tetragonal HgCdTe2(100) [zincblende (110)]/orthorhombic Ca3SiO(001) by r2SCAN+rVV10 -> interface separation energy 1.54 J m-2, shortest interfacial contact distance 2.49 Å, dipole potential step across the interface 2.14 eV
2L-GeI2 by r2SCAN+rVV10 -> separation work 0.207 J m-2, interfacial shear stiffness 9.0 GPa/nm, interlayer gap d_gap (nucleus to nucleus) 3.418 Å
cubic SrMg(110)/α-Co2Si(100) by r2SCAN+rVV10 -> interface separation energy 2.75 J m-2, shortest interfacial contact distance 2.59 Å, work function of SrMg minus that of Co2Si -1.88 eV
Ga(010) in contact with OsO2(110) (rutile type) by r2SCAN+rVV10 (remark: this method failed its lab check) -> work of interfacial separation per unit area 2.31 J m-2, work of adhesion (limited to the metal's work of cohesion) 2.31 J m-2, Young's contact angle 42 °
rutile-type IrO2(110)/cubic NaBr(100) by r2SCAN+rVV10 (remark: this method failed a lab check: work of separation) -> interface separation energy 0.89 J m-2
monoclinic CuAl(11-2)/cubic BaF2(110) by r2SCAN+rVV10 (remark: this method failed a lab check: work of separation) -> interface separation energy 0.97 J m-2
P63/mmc Tl(0001) on Pm-3m RuAl(110) by r2SCAN+rVV10 -> interface separation energy 2.09 J m-2, shortest interfacial contact distance 2.77 Å, work function of Tl minus that of RuAl -1.10 eV
Cd(0001) in contact with RhSi(110) (FeSi type) by r2SCAN+rVV10 -> work of interfacial separation per unit area 1.57 J m-2, Young's contact angle 0 °, interface distance d_int 1.81 Å